According to HSE06, a sheet of GeI2 (germanium diiodide) [P-3m1, trigonal] (4 layers) has an electron affinity of 3.57 eV.
According to LDA, the (11-20) surface of CsRbZn2P2 [P-3m1] (6.1 Å film) has an electron affinity of 2.74 eV.
At the r2SCAN+D3(BJ)-ATM level, InGaSe3(0 1 0) surface [Cc, monoclinic] (11.9 Å film) shows an electron affinity of 4.39 eV.
At the r²SCAN level, ScInAlN3(0 1 0) surface [C2/c, monoclinic] (14.0 Å film) shows an electron affinity of 4.68 eV.
According to r²SCAN, the (001) surface of EuH2 [Pnma] (6.9 Å film) has an electron affinity of 1.78 eV.
According to r2SCAN+rVV10, BaBi2O6(0 1 0) surface [Fddd, orthorhombic] (8.1 Å film) has an electron affinity of 4.95 eV.
According to HSE12s, Cd3S2Se(10-10) surface [P63mc, hexagonal] (7.3 Å film) has an electron affinity of 4.00 eV.
According to HISS, Sr3SSe2(11-20) surface [P-3m1, trigonal] (4.3 Å film) has an electron affinity of 1.86 eV.
According to HISS, the (001) surface of NaSO4 [P-1] (5.8 Å film) has an electron affinity of 1.43 eV.
According to LDA, the (001) surface of NaCdAs [Pnma] (8.0 Å film) has an electron affinity of 2.99 eV.
At the rVV10 level, a sheet of W2Mo3Se10 [Cm, monoclinic] (1 layer) shows an electron affinity of 3.95 eV.
At the r2SCAN+D3(BJ) level, a sheet of Mo2Se3Te [P2/m, monoclinic] (2 layers) shows an electron affinity of 3.74 eV.
According to optB86b-vdW, a neutral Hf-on-Ti antisite in a sheet of Hf2TiSe6 (36-atom cell) has an electron affinity of 5.32 eV.
According to PBEsol+D3, a sheet of Tl2O2ClBr [Pmm2, orthorhombic] (3 layers) (remark: doubtful) has an electron affinity of 6.96 eV.
According to PBEsol, Y2GeSb(0 0 1) surface [Cmcm, orthorhombic] (4.1 Å film) has an electron affinity of 3.27 eV.
According to r²SCAN, Pb2Sn2S3Se(10-10) surface [R-3m, rhombohedral] (6.0 Å film) has an electron affinity of 4.30 eV.
At the PBEsol level, Sr5N2S2(1 0 0) surface [C2/m, monoclinic] (11.3 Å film) shows an electron affinity of 2.19 eV.
At the HSE06 level, InGa2AlS6(0 0 1) surface [C2/c, monoclinic] (9.3 Å film) shows an electron affinity of 4.54 eV.
At the PBEsol level, ZnInPS(11-20) surface [R3m, rhombohedral] (8.0 Å film) shows an electron affinity of 3.90 eV.
According to PBEsol, CdZnSe2(11-20) surface [R3m, rhombohedral] (10.3 Å film) has an electron affinity of 4.26 eV.
According to LDA, the (11-20) surface of CsTlZn2Sb2 [P-3m1] (6.8 Å film) has an electron affinity of 3.29 eV.
According to SOGGA, CsAlSe2(0 0 1) surface [C2/c, monoclinic] (11.1 Å film) has an electron affinity of 2.52 eV.
At the rev-vdW-DF2 level, a sheet of PbO (lead(II) oxide) [Pnma, orthorhombic] (4 layers) shows an electron affinity of 2.94 eV.
According to r²SCAN, CdGa2HfO6(11-20) surface [P-3m1, trigonal] (5.1 Å film) has an electron affinity of 3.49 eV.